DFT results

| compound | space group | system | theory | remark | smallest-magnitude principal value of the ²⁹Si hyperfine tensor [MHz] | median-magnitude eigenvalue of A(²⁹Si) [MHz] | largest-magnitude principal component of A(²⁹Si) [MHz] |
|---|---|---|---|---|---|---|---|
| 4H-SiC | P63mc | Au on Si's site, 4H polytype, charge -2, spin 1/2, on the hexagonal site of Si, about Cs symmetry, nucleus: Si with 4 C at 1.80 to 1.90 Å, 3.12 Å from the atom with the most spin, mean of 2 alike | HSE06 | the isotropic part lacks core polarization | -9.00 | -9.51 | -11.5 |